First-principles data

With a learned potential, on a structure that the potential relaxed and DFT didn't, we obtain for monoclinic Li5O3Rb (space group P2_1/m) a MLIP-relaxed volume (no DFT relaxation) of 10.51 Å³ per atom, an E_f (MLIP energy and geometry, not DFT-relaxed) of -1.859 eV/atom and a MLIP energy above competing phases (MLIP-relaxed structure, no DFT relaxation) of 70 meV per atom.